Computed values

A neutral vacancy on the boron sublattice (site 1 of 6) in B3N2P [No. 8] (36-atom host supercell, chemical potentials taken from the elemental phases) was studied in MACE-MPA-0 (machine-learned potential) (remark: doubtful: it relaxed to a cell whose proportions differ from the given one's by over 8%), where its energy of formation equals -0.32 eV.